Computed values

Calculations on holes in hexagonal LuAuGe [P63mc, #186] with r²SCAN+SOC (remark: The undoped crystal's own electrons and holes change the coefficient by 10 μV/K or more up to 10²⁰ per cm³ at 300 K, up to 10²⁰ at 600 K and up to 10²⁰ at 900 K, and the second set's often at heavier doping and lower temperature too. Those values, of which some even have their sign reversed, hang on the overlap, and on giving electrons and holes the same relaxation time. r2SCAN can close a real gap) yield a thermopower S with 1e+18 carriers/cm³ at 900 K of -41 uV/K, a thermopower S with 1e+19 carriers/cm³ at 900 K of -40 uV/K, a thermopower S with 1e+20 carriers/cm³ at 900 K of -26 uV/K and a thermopower S with 1e+21 carriers/cm³ at 900 K of 48 uV/K.